Calculated properties

According to HSE06 on r²SCAN geometries, a Zn atom (bonded to 5 O; 3.50 Å from the defect) at an O vacancy (charge +2; the missing O was bonded to 2 In and 2 Zn; nearest metals Zn at 1.8 Å, In at 2.3 Å, In at 2.3 Å, Zn at 2.8 Å and Ga at 3.3 Å) in a-InGaZnO (In:Ga:Zn = 1:1:2) (remark: such values missed their lab check; a learned potential made the glass) has a quadrupole coupling C_Q of ⁶⁷Zn of -26.0 MHz.